alpha-CaGe₂ (geometry optimized at the r²SCAN level) was studied in HSE06 + Boltzmann transport with a constant mean free path (remark: the same calculation in r2SCAN missed its lab check; the mean Hall coefficient's sign depends on the scattering that is assumed), where its ordinary low-field Hall coefficient R_H for B ∥ a at 295 K (negative for electrons) equals -76.2 ×10⁻¹⁰ m³/C, its low-field ordinary Hall coefficient R_H at 295 K for B ∥ c equals -72.6 ×10⁻¹⁰ m³/C and its ordinary R_H at 295 K (low-field limit, directional average, negative if electron-like) equals -75.0 ×10⁻¹⁰ m³/C. Within HSE06 + Boltzmann transport with a constant mean free path, cubic Bi₂Ir₂O₇ (bismuth iridium oxide) (Fd-3m, cubic) (geometry optimized at the r²SCAN level) (remark: the same calculation in r2SCAN missed its lab check) is found to have an ordinary Hall coefficient for ω_cτ ≪ 1 at 295 K (R_H < 0 for electrons) of 4.07 ×10⁻¹⁰ m³/C. ZrNi2Si2 (I4/mmm) (r2SCAN structure) was studied in PBEsol + Boltzmann transport with a constant mean free path (remark: the same calculation in r2SCAN missed its lab check), where its ordinary low-field Hall coefficient R_H for B ∥ a at 295 K (negative for electrons) equals 0.989 ×10⁻¹⁰ m³/C, its low-field ordinary Hall coefficient R_H at 295 K for B ∥ c equals 0.166 ×10⁻¹⁰ m³/C and its ordinary R_H at 295 K (low-field limit, directional average, negative if electron-like) equals 0.715 ×10⁻¹⁰ m³/C. Within r2SCAN + Boltzmann transport with a constant relaxation time, hexagonal intermetallic BaPd₅ (P6/mmm, hexagonal) (geometry optimized at the r²SCAN level) (remark: this method missed its lab check on Hall coefficients for a constant mean free path; a component's sign depends on the scattering that is assumed) is found to have an ordinary low-field Hall coefficient R_H for B ∥ a at 295 K (negative for electrons) of -0.972 ×10⁻¹⁰ m³/C, a low-field ordinary Hall coefficient R_H at 295 K for B ∥ c of 1.83 ×10⁻¹⁰ m³/C and an ordinary R_H at 295 K (low-field limit, directional average, negative if electron-like) of -0.037 ×10⁻¹⁰ m³/C. orthorhombic intermetallic ScCd₇ (Cmcm, orthorhombic) (r2SCAN-relaxed structure, a < c < b) was studied in r2SCAN+SOC + Boltzmann transport with a constant relaxation time (remark: the same calculation in r2SCAN missed its lab check on Hall coefficients for a constant mean free path; the mean Hall coefficient's sign depends on the scattering that is assumed), where its ordinary low-field Hall coefficient R_H for B ∥ a at 295 K (negative for electrons) equals -2.31 ×10⁻¹⁰ m³/C, its weak-field ordinary Hall coefficient at 295 K with the magnetic field along the b axis equals -3.10 ×10⁻¹⁰ m³/C, its low-field ordinary Hall coefficient R_H at 295 K for B ∥ c equals -4.14 ×10⁻¹⁰ m³/C and its ordinary R_H at 295 K (low-field limit, directional average, negative if electron-like) equals -3.19 ×10⁻¹⁰ m³/C. CaCuIn2 (Cmcm) (r2SCAN structure, axes a < c < b) was studied in LAK + Boltzmann transport with a constant mean free path (remark: the same calculation in r2SCAN missed its lab check), where its ordinary low-field Hall coefficient R_H for B ∥ a at 295 K (negative for electrons) equals -3.15 ×10⁻¹⁰ m³/C, its weak-field ordinary Hall coefficient at 295 K with the magnetic field along the b axis equals 2.97 ×10⁻¹⁰ m³/C, its low-field ordinary Hall coefficient R_H at 295 K for B ∥ c equals 2.44 ×10⁻¹⁰ m³/C and its ordinary R_H at 295 K (low-field limit, directional average, negative if electron-like) equals 0.753 ×10⁻¹⁰ m³/C. hexagonal SrPtAs (strontium platinum arsenide) (P6₃/mmc, hexagonal) (geometry optimized at the r²SCAN level) was studied in r2SCAN + Boltzmann transport with a constant mean free path (remark: this method missed its lab check; so anisotropic that a polycrystal's value can lie far from the mean), where its ordinary low-field Hall coefficient R_H for B ∥ a at 295 K (negative for electrons) equals 5.26 ×10⁻¹⁰ m³/C, its low-field ordinary Hall coefficient R_H at 295 K for B ∥ c equals 4.96 ×10⁻¹⁰ m³/C and its ordinary R_H at 295 K (low-field limit, directional average, negative if electron-like) equals 5.16 ×10⁻¹⁰ m³/C. Within LAK + Boltzmann transport with a constant relaxation time, cubic intermetallic CaAu₅ (F-43m, cubic) (geometry optimized at the r²SCAN level) (remark: the same calculation in r2SCAN missed its lab check on Hall coefficients for a constant mean free path) is found to have an ordinary Hall coefficient for ω_cτ ≪ 1 at 295 K (R_H < 0 for electrons) of -4.40 ×10⁻¹⁰ m³/C. Within PBEsol + Boltzmann transport with a constant relaxation time, tetragonal Ba₃Rh₄Ge₁₆ (barium rhodium germanide) (I4/mmm, tetragonal) (geometry optimized at the r²SCAN level) (remark: the same calculation in r2SCAN missed its lab check on Hall coefficients for a constant mean free path) is found to have an ordinary low-field Hall coefficient R_H for B ∥ a at 295 K (negative for electrons) of -2.09 ×10⁻¹⁰ m³/C, a low-field ordinary Hall coefficient R_H at 295 K for B ∥ c of 4.96 ×10⁻¹⁰ m³/C and an ordinary R_H at 295 K (low-field limit, directional average, negative if electron-like) of 0.264 ×10⁻¹⁰ m³/C. CrB-type NiHf (r2SCAN-relaxed structure, a < c < b) was studied in r2SCAN+SOC + Boltzmann transport with a constant mean free path (remark: the same calculation in r2SCAN missed its lab check; a component's sign depends on the scattering that is assumed), where its ordinary low-field Hall coefficient R_H for B ∥ a at 295 K (negative for electrons) equals -0.341 ×10⁻¹⁰ m³/C, its weak-field ordinary Hall coefficient at 295 K with the magnetic field along the b axis equals 0.879 ×10⁻¹⁰ m³/C, its low-field ordinary Hall coefficient R_H at 295 K for B ∥ c equals -1.21 ×10⁻¹⁰ m³/C and its ordinary R_H at 295 K (low-field limit, directional average, negative if electron-like) equals -0.223 ×10⁻¹⁰ m³/C. Lu2NiSn6 (Cmmm) (r2SCAN structure, axes a < c < b) was studied in PBEsol + Boltzmann transport with a constant mean free path (remark: the same calculation in r2SCAN missed its lab check; a component's sign depends on the scattering that is assumed; so anisotropic that a polycrystal's value can lie far from the mean), where its ordinary low-field Hall coefficient R_H for B ∥ a at 295 K (negative for electrons) equals 5.49 ×10⁻¹⁰ m³/C, its weak-field ordinary Hall coefficient at 295 K with the magnetic field along the b axis equals 1.48 ×10⁻¹⁰ m³/C, its low-field ordinary Hall coefficient R_H at 295 K for B ∥ c equals 3.60 ×10⁻¹⁰ m³/C and its ordinary R_H at 295 K (low-field limit, directional average, negative if electron-like) equals 3.52 ×10⁻¹⁰ m³/C. tetragonal intermetallic Ta₃Ga₂ (P4/mbm, tetragonal) (geometry optimized at the r²SCAN level) was studied in PBEsol + Boltzmann transport with a constant mean free path (remark: the same calculation in r2SCAN missed its lab check; so anisotropic that a polycrystal's value can lie far from the mean), where its ordinary low-field Hall coefficient R_H for B ∥ a at 295 K (negative for electrons) equals 4.95 ×10⁻¹⁰ m³/C, its low-field ordinary Hall coefficient R_H at 295 K for B ∥ c equals -2.33 ×10⁻¹⁰ m³/C and its ordinary R_H at 295 K (low-field limit, directional average, negative if electron-like) equals 2.52 ×10⁻¹⁰ m³/C.